| Formula | System | Functional | Remark | ¹⁷O quadrupolar coupling constant C_Q [MHz] | Electric field gradient asymmetry parameter |
|---|---|---|---|---|---|
| amorphous InGaZnO4 of low density (5.24 g/cm³) | O atom (bonded to 1 In, 2 Ga and 1 Zn; 3.37 Å from the defect) at interstitial H (charge +1; as a hydroxyl; nearest metals Ga at 2.5 Å, Zn at 2.5 Å, Zn at 2.9 Å, In at 3.1 Å and In at 3.4 Å) | r²SCAN | such values missed their lab check; a learned potential made the glass | -0.30 | 0.77 |